Simulation summary

We ran r2SCAN+rVV10 on zirconium titanium arsenide (ZrTiAs) (space group #62) and found that its density is 6.73 g/cm³, its energy above competing phases is -84 meV/atom, its cohesive energy is 5.78 eV/atom and its states at Fermi level is 0.60 per eV per atom.

When copper cadmium indium telluride (Cu$_7$CdIn$_8$Te$_{16}$) (space group #82) is calculated with HSEsol, the calculated band gap is 0.00 eV.

We ran r2SCAN+rVV10 on SrCu2As2 (space group I4/mmm) and found that its volume is 18.7 Å³/atom.

We ran r2SCAN on a neutral missing N atom (v$_{\mathrm{N}}$) in lanthanum tungsten nitride (La$_2$WN$_3$) (space group #12) (N-rich) and found that its formation energy is 2.51 eV.

We ran r2SCAN on lithium iron germanide (LiFe$_6$Ge$_5$) (space group #166) and found that its largest atomic moment is 2.54 μB, its magnetisation is 0.01 T, its size of the spin polarisation at Fermi level is 10 % and its lead of parallel spins over the best other order is -33 meV per magnetic atom.

When yttrium scandium selenide (YScSe$_2$) (space group #166) is calculated with r2SCAN+rVV10, the volume is 21.9 Å³/atom.

We ran r2SCAN+rVV10 on monoclinic RbTaO3 (space group C2/m) and found that its shear modulus is 29 GPa and its Young's modulus is 78 GPa.

When an interstitial Cl atom (Cl$_{\mathrm{i}}$) in tetragonal Nb$_3$Si is calculated with r2SCAN, the binding energy of one added Cl atom is -1.93 eV, the volume that one added Cl atom takes up is 16.2 Å³ and the change of the cell's net moment with one Cl atom added is 0.00 μB.

We ran the study of a defect (r2SCAN, against HSE06's band edges, with one trapped carrier's self-interaction removed) on Cs on Sr's site in BaSr3O4 (space group Pm-3m) and found that its defect's formation energy in mid-gap, under the growth that favours it is -0.31 eV and its defect's formation energy in mid-gap on its cheapest site, under the growth that favours it is -0.31 eV.

We ran r2SCAN on Rb$_4$PrBiI$_{10}$O$_{30}$ (space group #5) and found that its bulk modulus is 30 GPa.

When Hf2CuAs (space group P21/m) is calculated with r2SCAN (remark: metallic, and in good metals electrons carry most of the heat), the Debye mean of the sound speeds is 3.00 km/s, the highest sound speed in any direction is 5.17 km/s, the lowest sound speed in any direction is 2.24 km/s, the acoustic impedance of a polycrystal is 56.6 MRayl and the least lattice thermal conductivity at 300 K by Cahill's model is 0.78 W/(m K).

When an interstitial H atom (H$_{\mathrm{i}}$) in anti-bixbyite trizinc dinitride is calculated with r2SCAN, the volume that one added H atom takes up is 10.9 Å³ and the change of the cell's net moment with one H atom added is 0.00 μB.